DFT results

amorphous HfO2 with 6.7 OH per nm², reaction [C4H9S]* + Hf(NMe2)4 → NMe2* + [C4H9S]Hf(NMe2)3 (Hf(NMe2)4 = tetrakis(dimethylamido)hafnium) at a full inhibitor layer of butanethiol (bound by BuSH + OH* → C4H9S* + H2O; 3.3 per nm²), less one molecule per cell,, 1.19 nm² cell by r²SCAN+rVV10 (remark: not checked against measurements; in the adsorbed product the ligand only bridges to the surface; one patch of a glass that a learned potential made) → reaction energy to the adsorbed products, relative to the separated reactants -1.28 eV
bare (11-20) face of AlN, neutral In atom on Al's site, 1.07 nm² cell by HSE06-D3(BJ)//r²SCAN+rVV10 (remark: its k-points omit Γ, so the gap may be too wide) → computed gap of the thin slab with its surface states (with In in the fifth atomic layer) 4.78 eV, highest occupied level of the slab (with In in the fifth atomic layer, relative to vacuum) -6.61 eV, lowest unoccupied level of the slab (with In in the fifth atomic layer, relative to vacuum) -1.83 eV
surface step CoCl* + H* → Co* + HCl* on the Co(0001) surface by rev-vdW-DF2 (remark: this method puts whole depositions too far uphill) → ΔE of reaction with adsorbates at infinite separation 1.69 eV
Si dangling bond with two C back-bonds and one N back-bond near the nitridated SiO2/4H-SiC(11-20) interface, 0.6 Å into the 4H-SiC from interface 1, total charge 0, reaction: Si-H + HCl → Si-Cl + H2 by HISS (remark: one path at one site in one model; not checked against measurements) → ΔE‡ (forward) 0.87 eV, energy of the transition state relative to the final state 1.84 eV, energy change of the reaction (products minus reactants) -0.97 eV